Computed values

With rev-vdW-DF2, we obtain for CH3CH(CH3)OH* → CH3CH(CH2)OH* + H* on Mo(110) a transition-state C–H bond length for the bond being broken of 1.54 Å, an abs(ν_imag) at the TS, rigid slab of 1042 cm⁻¹, a Bader charge on the adsorbate in the transition state (net) of -0.47 e and an E_ZPE(TS) − E_ZPE(IS) of -0.19 eV.
Calculations on the elementary step CH3C(CH2)CH2* → TMM* + H* on Ru(10-11) (TMM = trimethylenemethane) (tmm: trimethylenemethane) with rev-vdW-DF2 yield a transition-state C–H bond length for the bond being broken of 1.49 Å, an abs(ν_imag) at the TS, rigid slab of 855 cm⁻¹, a Bader charge on the adsorbate in the transition state (net) of -0.46 e and an E_ZPE(TS) − E_ZPE(IS) of -0.09 eV.